DFT results

In the lab, Pd3Si (Pnma) shows a formation enthalpy of -253 kJ/mol (298 K). We ran DFT-PBEsol on Pd3Si in I-4 and found that its energy of formation is -0.63 eV per atom. When Sc2RuIn in P4/mmm is calculated with DFT-PBEsol, the energy of formation is -0.59 eV per atom. We ran DFT-r2SCAN on MnTe4 in P4/mcc (remark: not the ground state; doubtful: it relaxed to a cell whose proportions differ from the given one's by over 8%) and found that its energy of formation is -0.06 eV per atom. When Nb5Cr4Al in P4/mmm is calculated with DFT-PBEsol, the energy of formation is 0.02 eV per atom.